Calculated properties

| formula | space group | case | method | remark | result |
|---|---|---|---|---|---|
| GeSeTe | I212121 | - | PBEsol+D3 | doubtful: it relaxed to a cell whose proportions differ from the given one's by over 8% | ΔEf -0.07 eV/atom |
| LaLuTa2N4O2 | Fmm2 | - | DFT (r2SCAN) | - | crystallographic density Dx 10.06 g/cm^3; ⟨dNN⟩ 2.100 Å; length of lattice vector a 7.791 Å; unit-cell edge length b 7.844 Å; length of lattice vector c 8.249 Å; average distance d_avg from La to the 8 nearest atoms 2.675 Å |
| Hf2ZrNbN3 | R3m | - | DFT-LDA | - | computed E_gap 0.00 eV |
| InSe2 | C2/m | two-dimensional crystal, number of layers: 2 | PET-OMat-S+D3(BJ) (machine-learned potential) | - | cleavage energy Ecl 0.38 J/m2 |
| SnGeSi2O8 | P2/m | Ga(Sn), 1 of 4 replaced | r2SCAN+SOC | doubtful: it includes the strain energy of another functional's geometry | ΔE_sub 0.31 eV |
| V6IrAl | Pm-3 | neutral V-on-Ir antisite, 32-atom cell | DFT (r2SCAN) | - | near-Fermi-level density of states (DOS, window half-width ≈ 0.4 eV) 0.884 states/eV per atom |
| Hf3RuPd2 | P4/mmm | - | DFT (PBEsol) | - | average volume per atom 17.3 A^3/atom |
| ScCu5 | F-43m | - | r2SCAN+D3(BJ)-ATM | - | near-Fermi-level density of states (DOS, window half-width ≈ 0.4 eV) 0.516 states/eV per atom |
| WGe2 | I4/mmm | Ta(W), 1 of 9 replaced | MS1 | - | near-Fermi-level density of states (DOS, window half-width ≈ 0.4 eV) 0.282 states/eV per atom |
| Fe3Ir8 | C2/m | - | DFT (PBEsol) | - | near-Fermi-level density of states (DOS, window half-width ≈ 0.4 eV) 1.058 states/eV per atom; spin polarization near the Fermi level 1.11 %; VRH shear modulus G 185.3 GPa; E_Hill 460.7 GPa; maximum local spin moment 2.342 Bohr magnetons; Poisson's ratio (Voigt–Reuss–Hill average) 0.243 |
| CaYCu2Ga4 | Amm2 | (1 1 0) face, 8.9 Å thin film | DFT (r2SCAN) | doubtful | near-Fermi-level density of states (DOS, window half-width ≈ 0.2 eV) 0.357 states/eV per atom |
| AsOF | P2_1/c | Ge(As), 1 of 8 replaced | DFT-LDA | doubtful: it includes the strain energy of another functional's geometry | ΔE_sub 0.85 eV |